{"formula": "Sc2CuSi3", "sg": "Fmmm", "case": "Ti substituting for Sc (next to 2 Cu and 10 Si), 1 in 12", "xc": "r2SCAN meta-GGA", "D(E) averaged from about 0.4 eV below to about 0.4 eV above E_F [states/eV per atom]": 0.325}
{"formula": "Au3Ag4", "sg": "Immm, No. 71", "case": "(010) facet, 4.1 Å slab", "xc": "DFT (PBEsol)", "remark": "doubtful", "D(E) averaged from about 0.2 eV below to about 0.2 eV above E_F [states/eV per atom]": 0.326}
{"formula": "laitakarite (Bi4Se3)", "case": "O_Se (3-fold site), 1 of 12 replaced", "xc": "r2SCAN+D3(BJ)", "length of lattice vector a [Å]": 4.234, "cell length c [Å]": 40.47, "average distance from the dopant site to its 3 nearest neighbors [Å]": 2.316, "volume change per atom [%]": -2.215}
{"formula": "Nb2WCo9", "sg": "R3m, No. 160", "case": "Vac_Nb^0 (site 2 of 2), 36-atom cell, chemical potentials of the pure elements", "xc": "DFT (PBEsol)", "formation enthalpy [eV]": 4.9}
{"formula": "Ru2Co5Ni3", "sg": "P3m1, No. 156", "case": "Fe_Co (next to 9 Co and 3 Ru), 20% Fe substitution", "xc": "HSE06 hybrid DFT", "D(E) averaged from about 0.4 eV below to about 0.4 eV above E_F [states/eV per atom]": 0.530, "spin polarisation of the electronic states near the Fermi level [%]": -41.94, "largest atomic spin magnetic moment [μ_B]": 3.322}
{"formula": "ZnSn2", "sg": "Fm-3m, No. 225", "case": "Li_Zn, 1 of 8 replaced", "xc": "DFT-LDA", "remark": "doubtful", "D(E) averaged from about 0.4 eV below to about 0.4 eV above E_F [states/eV per atom]": 0.320}
{"formula": "Sc3SiN", "case": "(100) film, ca. 9 Å thick, in the ordered crystal's own setting", "xc": "HSE06 hybrid DFT", "D(E) averaged from about 0.2 eV below to about 0.2 eV above E_F [states/eV per atom]": 0.613}
{"formula": "BaAlSnH", "sg": "P3m1", "case": "neutral Ba vacancy, 36-atom cell", "xc": "mBJ", "remark": "doubtful", "total magnetization of the cell [μ_B]": 0.000}
{"formula": "Ga5AlP5As", "sg": "P3m1, No. 156", "case": "Vac_Ga^0 (site 1 of 5), simulation box of 48 atoms", "xc": "r2SCAN meta-GGA", "remark": "doubtful: the moment doesn't fit the electron count, so bands are partly filled on this k-mesh", "total magnetization of the cell [μ_B]": 1.216, "largest atomic spin magnetic moment [μ_B]": 0.374}
{"formula": "CuGa5", "sg": "I4/mcm, No. 140", "case": "Cu_i^0, supercell of 24 atoms, under copper-rich conditions", "xc": "TM", "remark": "doubtful: it includes the strain energy of another functional's geometry", "formation enthalpy [eV]": 0.4}
{"formula": "LaMnRuP2", "sg": "I-4m2, No. 119", "xc": "HSE06 hybrid DFT", "remark": "doubtful: it includes the strain energy of another functional's geometry", "ΔH_f [eV per atom]": -0.7}
{"formula": "ordered AlAs0.2Sb0.8", "sg": "Imm2, No. 44", "case": "(100) facet, 4.3 Å slab", "xc": "HSE12s+SOC", "calculated energy gap [eV]": 2.0}
{"formula": "MnCu2Ge", "sg": "Cmcm, No. 63", "xc": "DFT (PBEsol)", "atomic volume [Å^3/atom]": 12}
{"formula": "Mg2SnSiAs4", "sg": "I-4, No. 82", "xc": "MS2", "hole effective mass (harmonic mean over directions) [m_0]": 0.304}
{"formula": "BaCaSb", "sg": "P4/nmm, No. 129", "case": "(100) facet, 9.9 Å slab", "xc": "r2SCAN meta-GGA", "⟨d_NN⟩ [Å]": 3.267, "smallest interatomic separation [Å]": 3.101}
{"formula": "V3Mo3Al", "sg": "P-1, No. 2", "case": "(001) facet, 11.4 Å slab", "xc": "r2SCAN meta-GGA", "γ_surf [J/m2]": 2.6}
{"formula": "IrNi2InB", "sg": "P2/m, No. 10", "xc": "SG4", "D(E) averaged from about 0.4 eV below to about 0.4 eV above E_F [states/eV per atom]": 0.469}
{"formula": "TiSe2", "sg": "C2/m, No. 12", "xc": "rVV10", "D(E) averaged from about 0.4 eV below to about 0.4 eV above E_F [states/eV per atom]": 0.377}
{"formula": "Ca2MnSbO6", "sg": "C2/m, No. 12", "case": "H_i^0, simulation box of 40 atoms", "xc": "r2SCAN meta-GGA", "remark": "not the ground state", "total magnetization of the cell [μ_B]": 17, "largest atomic spin magnetic moment [μ_B]": 3.730}
{"formula": "Cs2CuAuI6", "sg": "I4/mmm, No. 139", "case": "(100) facet, 4.0 Å slab", "xc": "DFT (PBEsol)", "VBM depth below vacuum [eV]": 5.1}
{"formula": "La6Al2O", "sg": "Fm-3m, No. 225", "case": "Vac_O^0, 36-atom cell, chemical potentials of the pure elements", "xc": "HSE06 hybrid DFT", "remark": "doubtful: it includes the strain energy of another functional's geometry", "formation enthalpy [eV]": 5.3}
{"formula": "PtSnTe", "sg": "Pca21, No. 29", "xc": "PET-OMAD-S (machine-learned potential)", "ΔH_f [eV per atom]": -0.5}
{"formula": "γ-MoC", "case": "Sb_Mo, 1 of 18 replaced", "xc": "vdW-DF3-opt2", "D(E) averaged from about 0.4 eV below to about 0.4 eV above E_F [states/eV per atom]": 0.285}
{"formula": "FeCu8", "sg": "I4/mmm, No. 139", "xc": "r2SCAN meta-GGA", "remark": "not the ground state", "ΔH_f [eV per atom]": 0.1}